Calculated properties

M05 predicts that C3S8 (space group P-1) has a calculated band gap of 3.03 eV.
Hartree-Fock predicts that titanite-type CaGe2O5 (space group C2/c) has an onset of strong absorption (10 per μm) of 14.58 eV, a reflectance at 589 nm of 4.181 %, a refractive index at 589 nm of 1.514, an extinction coefficient at 589 nm of 0.000, a refractive index at 193 nm of 1.550 and an extinction coefficient at 193 nm of 0.000.
BEEF-vdW gives PbTiGe₂O₇ (space group C2) (in the unit cell of CaTiGe₂O₇) (remark: doubtful) a mean electron mass of 3.67 m_e.
r2SCAN+D3(BJ) predicts that C₃₄H₂₆ (space group P1̄) (under 0.5 GPa pressure) (remark: without LO-TO splitting) has a top optical phonon of 3207 cm-1.
DFT (PBEsol) gives BaPdAuGa (space group R3m) (in the unit cell of BaPdCuGa) an elastic Debye temperature of 194.4 K.
DFT (PBEsol) gives AuAg2InSn4 (space group P-3m1) a volume of 23.8 Å³/atom.
MS-PBEl predicts that MgRh₄Al₃ (space group Cmmm) has a calculated band gap of 0.00 eV.
mTASK gives C₂N₂Te₃ (space group Pnma) a mean electron mass of 0.68 m_e.
DFT (PBEsol) gives Fe6GaGe (space group P-6m2) (-1% biaxial strain in the (0001) plane) a reflectance at 589 nm of 60.61 %, a refractive index at 589 nm of 3.050, an extinction coefficient at 589 nm of 3.817, a refractive index at 193 nm of 1.861 and an extinction coefficient at 193 nm of 2.231.
hybrid DFT (HSE06) gives NbRuN (space group P4/nmm) a calculated band gap of 0.00 eV.
DFT (PBEsol) gives Ca₂FeTaO₆ (space group P4/mmm) a calculated band gap of 0.00 eV.
SevenNet-0 (machine-learned potential) gives Co₂AgS₄ (space group Fd3̄m) a lowest optical phonon at the zone centre (negative if imaginary) of 75.21 cm⁻¹.
HSE06+D3(BJ) gives C₈H₅ClN₄ (space group P1̄) (under biaxial strain of +0.5% in the (001) plane) a calculated smallest direct gap of 3.983 eV.
DFT (PBEsol) gives La5Ag2Sn (space group I4/mcm) (remark: without LO-TO splitting) a top optical phonon of 128 cm-1.
PET-OMat-S (machine-learned potential) predicts that Mn4Bi3 (space group C2/m) has a volume of 21.5 Å³/atom.
rev-vdW-DF2 predicts that Ta₂ZnBr₆ (space group C2/m) has a density of states within about 0.2 eV of the Fermi level of 0.322 states/eV per atom.
HSE03 predicts that Li₂CdSiSe₃Te (space group Cm) has a calculated band gap of 2.13 eV.
HSE06+D3 predicts that SnH3Cl (space group Cmc21) has a mean electron mass of 0.50 m_e.
DFT (r2SCAN) predicts that Hf2Co2Cu (space group P4/mbm) (on the lattice of Hf2Co2Au) has a density of states within about 0.2 eV of the Fermi level of 0.929 states/eV per atom, a shear modulus (Hill average) of 40.25 GPa, a Young's modulus (Hill average) of 109.8 GPa, an elastic constant C11 of 161.7 GPa, an elastic constant C12 of 101.9 GPa and an elastic constant C13 of 130.1 GPa.
BLYP predicts that Y₃Sc₂SiTe₅ (space group C2/m) has a density of states within about 0.4 eV of the Fermi level of 0.336 states/eV per atom.
PET-OMAD-S (machine-learned potential) gives Ge₃Se₄ (space group C2/m) a volume of 22.3 Å³/atom.
BLYP predicts that Tl₂SnSeTe (space group P2₁/m) has a hole mass (harmonic mean over directions) of 0.235 m_e.
hybrid DFT (HSE06) gives CZGeS (Cu₂ZnGeS₄) (space group Ama2) (remark: doubtful: it includes the strain energy of another functional's geometry) an energy relative to the I-4 order of 10.05 meV/atom.
r2SCAN+rVV10 predicts that SnZn2SeS2 (space group C2/m) (remark: doubtful: the gap is so narrow that the bands may be inverted) has a hole mass (harmonic mean over directions) of 0.571 m_e.